Computed values

Mg$_2$Rh$_2$Si (P4/mbm, no. 127) by GGA-PBEsol => elastic stiffness coefficient c$_{33}$ 173.8 GPa, elastic stiffness coefficient c$_{44}$ 46.08 GPa, Poisson's ratio (Hill) 0.318, longitudinal wave speed c$_L$ in a polycrystal 5.805 km s⁻¹, shear sound speed (polycrystalline) 2.998 km s⁻¹, elastic-constant Debye temperature T$_D$ 398.2 K
SrIr$_2$In$_2$ (I4/mmm, no. 139) by GGA-PBEsol => elastic stiffness coefficient c$_{33}$ 176.4 GPa, elastic stiffness coefficient c$_{44}$ 33.80 GPa, Poisson's ratio (Hill) 0.367, longitudinal wave speed c$_L$ in a polycrystal 3.784 km s⁻¹, shear sound speed (polycrystalline) 1.736 km s⁻¹, elastic-constant Debye temperature T$_D$ 207.8 K